At the SCAN+rVV10 level, HgBe3S2Se2 (space group Pmm2) (-1.6% biaxial strain in the (001) plane) shows a ΔE vs. the undeformed cell of 3.826 meV per atom and an average in-plane stress (tensile positive) of -2.077 GPa.

At the WC level, InAlO3 (space group R3m) shows a conduction-band effective mass of 0.26 m_e.

According to r2SCAN, ordered Ba0.25Sr0.5Ca0.25Se (space group Cmmm) (remark: without LO-TO splitting) has a top zone-centre optical mode of 197 cm-1.

According to r2SCAN, Rb2NaBaF6 (space group Fm-3m) has a mean atomic volume of 20.2 Å³ per atom.